Within r2SCAN+rVV10, a neutral S vacancy defect (Vac_S) in As2Te2S [No. 14] is found to have a ΔM_tot per vacancy of 0.00 Bohr magnetons. A neutral Cu vacancy defect (Vac_Cu) in copper mercury gallium sulfide (CuHg2GaS4) [No. 31] was studied in DFT-r2SCAN, where its ΔM_tot per vacancy equals 0.00 Bohr magnetons.